r2SCAN+rVV10 run on triclinic TlH2I4 [P1] finished: mean Bader basin volume V_Bader of Tl = 29.4 Å3, mean Bader basin volume V_Bader of H = 7.9 Å3, mean Bader basin volume V_Bader of I = 50.0 Å3
r2SCAN+rVV10 run on monoclinic RbTmCl4 [C2/c] finished: mean Bader basin volume V_Bader of Rb = 27.8 Å3, mean Bader basin volume V_Bader of Tm = 14.1 Å3, mean Bader basin volume V_Bader of Cl = 33.5 Å3
r2SCAN+rVV10 run on C11H11FN2OS [P-1] finished: mean Bader basin volume V_Bader of C = 9.2 Å3, mean Bader basin volume V_Bader of H = 6.1 Å3, mean Bader basin volume V_Bader of O = 17.3 Å3, mean Bader basin volume V_Bader of N = 12.1 Å3, mean Bader basin volume V_Bader of S = 31.7 Å3, mean Bader basin volume V_Bader of F = 16.4 Å3
r2SCAN run on ScMgPd4Sn2 [R-3m] finished: mean Bader basin volume V_Bader of Sc = 10.3 Å3, mean Bader basin volume V_Bader of Mg = 5.6 Å3, mean Bader basin volume V_Bader of Pd = 20.6 Å3, mean Bader basin volume V_Bader of Sn = 19.2 Å3
r2SCAN+rVV10 run on monoclinic C13H17NO4S [P21] finished: mean Bader basin volume V_Bader of C = 9.6 Å3, mean Bader basin volume V_Bader of H = 6.4 Å3, mean Bader basin volume V_Bader of O = 15.9 Å3, mean Bader basin volume V_Bader of N = 14.3 Å3, mean Bader basin volume V_Bader of S = 4.1 Å3
r2SCAN run on cubic MgCoRuSn [F-43m] finished: mean Bader basin volume V_Bader of Mg = 5.1 Å3, mean Bader basin volume V_Bader of Co = 15.3 Å3, mean Bader basin volume V_Bader of Ru = 21.6 Å3, mean Bader basin volume V_Bader of Sn = 18.1 Å3
r2SCAN run on K2GeF6 [P63mc] finished: mean Bader basin volume V_Bader of K = 18.5 Å3, mean Bader basin volume V_Bader of Ge = 5.4 Å3, mean Bader basin volume V_Bader of F = 14.6 Å3
r2SCAN+U run on monoclinic MnVO4 [Pc] finished: mean Bader basin volume V_Bader of Mn = 7.8 Å3, mean Bader basin volume V_Bader of V = 6.5 Å3, mean Bader basin volume V_Bader of O = 11.6 Å3
r2SCAN run on tetragonal VRuAu [P4/nmm] finished: mean Bader basin volume V_Bader of V = 9.9 Å3, mean Bader basin volume V_Bader of Ru = 16.6 Å3, mean Bader basin volume V_Bader of Au = 18.1 Å3
r2SCAN run on tetragonal SrCaMg2 [P4/mmm] finished: mean Bader basin volume V_Bader of Sr = 25.5 Å3, mean Bader basin volume V_Bader of Ca = 18.7 Å3, mean Bader basin volume V_Bader of Mg = 46.2 Å3
r2SCAN run on monoclinic CaZn2F6 [C2/m] finished: mean Bader basin volume V_Bader of Ca = 12.2 Å3, mean Bader basin volume V_Bader of Zn = 8.8 Å3, mean Bader basin volume V_Bader of F = 15.3 Å3
r2SCAN+rVV10 run on orthorhombic Y2CuInSe4 [Cmcm] finished: mean Bader basin volume V_Bader of Y = 15.2 Å3, mean Bader basin volume V_Bader of Cu = 14.3 Å3, mean Bader basin volume V_Bader of In = 26.8 Å3, mean Bader basin volume V_Bader of Se = 32.1 Å3